DFT results

one-shot HSE06 on r²SCAN+rVV10 orbitals and geometries gives a free-standing (011) slab of polar orthorhombic (Pca21) ZrO₂ with 8 cation layers (polar along c, each face carrying 1 HF per 38 Å² surface cell) (remark: not checked against measurements; includes the effect of the field from its faces' net charge; it may have no barrier to the lower form; only metastable) a surface excess energy per unit area relative to the parent crystal and gaseous HF at 0 K, averaged over both sides of 0.566 J/m² and an energy with respect to the bulk monoclinic (P21/c) phase and isolated HF at 0 K of 229.5 meV per cation.

DFT (PBEsol) predicts that Ga-substituted Al₀.₇₅Sc₀.₂₅N in the layered hexagonal phase, kept flat, with Ga at 8.33% cation-site occupancy (pinned to the wurtzite polymorph's (0001) surface mesh, biaxial in-plane strain of +1%, cation disorder from a single Al₃₂Sc₁₂Ga₄N₄₈ SQS) (remark: not checked against measurements) has a total energy relative to the wurtzite-structure film of 203.0 meV per formula unit.

harmonic transition-state theory on r²SCAN+rVV10//rev-vdW-DF2 predicts that AlH(CH₃)₂(ads) + Ti(CH₃)Cl₃(ads) → AlH(CH₃)₂Cl(ads) + Ti(CH₃)Cl₂(ads) on Al-terminated γ-TiAl(110) (remark: the same calculation in rev-vdW-DF2 missed its lab check on barriers; the slab's lower magnetic state isn't used) has a log10 of the forward rate constant in s⁻¹ at 200 °C, per site at unit coverages of 0.7, a log10 of the forward rate constant in s⁻¹ at 300 °C, per site at unit coverages of 2.9 and a log10 of the forward rate constant in s⁻¹ at 400 °C, per site at unit coverages of 4.4.

r2SCAN meta-GGA gives a Zn atom (neighbours O at 1.91, 1.94, 2.03 and 2.03 Å; nearest metal Zn at 2.95 Å; 5.06 Å from the defect) at an O vacancy holding one H (charge 0; as H on metal; the missing O was bonded to 1 Ga and 2 Zn; nearest metals Zn at 1.4 Å, Zn at 2.0 Å, Ga at 2.6 Å, Ga at 3.2 Å and Zn at 3.5 Å) in amorphous gallium zinc oxide with an atomic Ga:Zn ratio of 1:2 (remark: a learned potential made the glass; this form is never the stable one in HSE06) a Ns↑ − Ns↓ in the atom's PAW sphere of 0.002 electrons, a p-electron spin moment of the atom within its PAW sphere of 0.003 electrons and an atomic d spin population ρd within the PAW radius of 0.003 electrons.

rev-vdW-DF2 gives CH₃CH₂CH₃* → CH₃CHCH₃* + H* on the Si/Ti-terminated C54-TiSi₂(131) surface (lattice parameters a < b < c) (remark: this method missed its lab check) an Ea from the adsorbed reactant of 0.89 eV and a saddle-point energy with respect to the gaseous reactant of 0.20 eV.

r2SCAN meta-GGA predicts that an O atom (bonded to 1 In, 1 Ga and 1 Zn; 2.44 Å from the defect) at an O vacancy holding one H (charge -1; as H on metal; the missing O was bonded to 1 In and 2 Ga; nearest metals Ga at 1.6 Å, In at 2.3 Å, Ga at 2.6 Å, Zn at 3.5 Å and Ga at 3.5 Å) in a-InGaZnO₄ (low density, 5.53 g/cc) (remark: not checked against measurements; a learned potential made the glass; metals trap two of the electrons, and in HSE06 such forms are almost never as stable as charge +1; includes a lasting rearrangement of the glass; without the cell's charged background, about 0.2 eV higher per unit of positive charge; with the core hole its sign may differ) has an O 1s binding energy shift without final-state effects, relative to the O average in the defect-free film of -0.31 eV and an initial-state contribution to the O 1s binding energy shift, referenced to the same atom with no defect present of 0.18 eV.

r²SCAN-D4//ωB97X-D3(BJ) gives the reaction LaCl₃(C₂H₄)(g) + e⁻ → LaCl₃⁺(g) + C₂H₄(g) + 2e⁻ (remark: not checked against measurements) a 0 K thermochemical limit for the reaction of 10.53 eV.

RPBE//rev-vdW-DF2 gives the surface reaction BHN(CH₃)₂_ads → BN(CH₃)₂_ads + H_ads on single-crystal W(110) an Ea from the adsorbed reactant of 0.38 eV.

optB88-vdW//r²SCAN+rVV10 gives tricarbonyl(trimethylenemethane)ruthenium adsorbed on a full inhibitor layer of acetic acid (bound by AcOH + OH* → C2H3O2* + H2O; 6.7 per nm²) on a-HfO₂ with a surface OH coverage of 6.7 per nm² (1.19 nm² supercell) (remark: not checked against measurements; one patch of a glass that a learned potential made) an adsorption energy of the intact molecule, negative when bound of -0.82 eV.

PBEsol + defect scattering theory predicts that germanium incorporated on the nickel sublattice (Ge_Ni) in Ni₂Si (space group Pnma) (Ni (4c), 1NN: Si, 2.32 Å) (remark: not checked against measurements) has an orientationally averaged specific residual resistivity (dilute limit) of 20.6 μΩ cm per at.%.

LAK on r²SCAN geometries gives a Ga atom (bonded to 4 O; 2.74 Å from the defect) at an O vacancy (charge +2; the missing O was bonded to 1 In, 1 Ga and 1 Zn; nearest metals Zn at 2.1 Å, Ga at 2.7 Å, In at 2.9 Å, Zn at 3.4 Å and Ga at 3.5 Å) in a-InGaZnO (In:Ga:Zn = 1:2:1) (remark: such values missed their lab check; a learned potential made the glass; includes a lasting rearrangement of the glass) a ⁷¹Ga quadrupolar coupling constant C_Q of 26.8 MHz.

harmonic transition-state theory on optB88-vdW//rev-vdW-DF2 predicts that MoOBr₂* dissociation to MoOBr* and Br* on the Mo/N termination of β-Mo₂N(001) (remark: the same calculation in rev-vdW-DF2 missed its lab check on barriers) has a base-10 logarithm of the forward reaction rate constant in s⁻¹ at 200 °C of 9.2, a base-10 logarithm of the forward reaction rate constant in s⁻¹ at 300 °C of 9.8, a base-10 logarithm of the forward reaction rate constant in s⁻¹ at 400 °C of 10.3 and a 300 °C reverse rate constant per site at unit coverages, log10(k/s⁻¹) of 1.4.

r²SCAN ΔSCF on r²SCAN+rVV10 geometries gives a C atom (in CH3Zn; bonded to 3 H and Zn) of reacted ZnMe2 (split into CH3Zn (on Si) and CH3 (on Si)) on Si(100)-(2×1), with one H on each dimer atom (coverage 0.85 per nm²) (remark: its lab check passed, but had no case like this; other products may be lower; a charge-transfer final state, so the main line may lie higher) a BE(C 1s) relative to E_vac of the surface prior to adsorption (single-line experimental calibration) of 288.54 eV.

transition-state theory on rev-vdW-DF2//r²SCAN+rVV10 predicts that MoCl5 adsorbed on a full inhibitor layer of ethanol (bound by EtOH + OH* → C2H5O* + H2O; 3.4 per nm²) on a-SiO₂ with a surface OH coverage of 4.1 per nm² (1.45 nm² supercell) (remark: not checked against measurements; one patch of a glass that a learned potential made; the slab has a lower form; with estimated vibrations) has a lg(k_des/s⁻¹), molecular desorption, T = 250 °C of 12.6.

HSE06 on r²SCAN+rVV10 geometries predicts that vacancy-compensated Be-doped ZrO₂ (monoclinic, P21/c) with 3.12% Be on cation sites and 1.56% vacancies on O sites (coherent with the (111) plane of the polar phase at 0% biaxial strain, in its own most stable orientation, one SQS supercell (Zr₃₁BeO₆₃)) (remark: not checked against measurements; the monoclinic phase is strongly distorted) has a computed VBM–CBM gap (counting any defect levels) of 5.4 eV.

r²SCAN+rVV10 predicts that one sulfur atom on free-standing single-layer hexagonal BN containing a single nitrogen vacancy (the relaxed defect's two sides differ, and one is called the upper) (remark: r2SCAN+rVV10 missed the one such barrier measured; only between two bound sites, not for getting free; leaving the opening costs more) has a barrier to pass through the sheet from where it lands (from above) of 1.85 eV and a barrier to pass through the sheet from where it lands (from below) of 1.85 eV.